Computed values

| formula | symmetry | case | method | remark | ²⁷Al isotropic hyperfine coupling constant [MHz] | b(²⁷Al) = (A∥ − A_iso)/2 [MHz] |
|---|---|---|---|---|---|---|
| 2H-AlN | - | Zn-for-Al substitution complexed with a Ga-for-Al substitution, charge 0, spin 1/2, about Cs symmetry, nucleus: Al with 4 N at 1.87 to 1.90 Å, 1.9 Å from the atom with the most spin | DD-PBE0 on HSE06 geometries | the isotropic part lacks core polarization | -22.9 | 0.86 |
| hexagonal La2O3 | P-3m1 | Zr-for-La substitution complexed with an Al-for-La substitution, charge 0, spin 1/2, about Cs symmetry, nucleus: Al with 4 O at 1.78 to 1.84 Å, 1 Zr at 3.12 Å and 2 La at 3.23 Å, part of the defect, 3.12 Å from the atom with the most spin | HSE06 | this charge is never the stable one; the isotropic part lacks core polarization | 43.9 | 0.62 |
| cubic Y2O3 | Ia-3 | Al on Y's site next to interstitial H, charge +2, spin 1/2, on the Y site with 6 O at a mean 2.28 Å, about C1 symmetry, nucleus: Al with 4 O at 1.80 to 1.82 Å, part of the defect, 3.09 Å from the atom with the most spin | r²SCAN on HSE06 geometries | the isotropic part lacks core polarization | -4.18 | 0.39 |
| theta-Al2O3 | C2/m | vacancy of Al next to interstitial H, charge -1, spin 1/2, on the Al site with 4 O at a mean 1.77 Å, about Cs symmetry, nucleus: Al with 6 O at 1.87 to 1.97 Å, part of the defect, 3.56 Å from the atom with the most spin | DD-PBE0 on HSE06 geometries | the isotropic part lacks core polarization | -0.41 | 0.44 |
| HfZrO4 | Pc | Al on Hf's site next to F on O's site, polar orthorhombic phase, Hf and Zr in alternate (001) planes, charge +1, spin 1/2, on the O site with 2 Hf and 1 Zr at a mean 2.11 Å, about C1 symmetry, nucleus: Al with 5 O at 1.84 to 1.96 Å, part of the defect, 1.96 Å from the atom with the most spin | r²SCAN on HSE06 geometries | a lower, rearranged state exists; the isotropic part lacks core polarization | -24.2 | 0.76 |
| anatase TiO2 | I41/amd | Al on Ti's site next to Y on Ti's site, charge -1, spin 1/2, about Cs symmetry, nucleus: Al with 6 O at 1.85 to 2.03 Å, part of the defect, 2.03 Å from the atom with the most spin | PBEsol on HSE06 geometries | this charge is never the stable one; the isotropic part lacks core polarization | -13.6 | 0.73 |
| beta-Si3N4 | - | Hf-for-Si substitution complexed with an Al-for-Si substitution, charge 0, spin 1/2, about Cs symmetry, nucleus: Al with 4 N at 1.79 to 1.86 Å, part of the defect, 1.86 Å from the atom with the most spin | PBEsol on HSE06 geometries | the isotropic part lacks core polarization | -14.0 | 0.46 |
| sinoite (Si2N2O) | - | P-for-Si substitution complexed with an Al-for-Si substitution, charge +1, spin 1/2, about C1 symmetry, nucleus: Al with 1 O at 1.74 Å and 3 N at 1.79 to 1.92 Å, part of the defect, 1.92 Å from the atom with the most spin | DD-PBE0 on HSE06 geometries | the isotropic part lacks core polarization | -23.5 | 0.70 |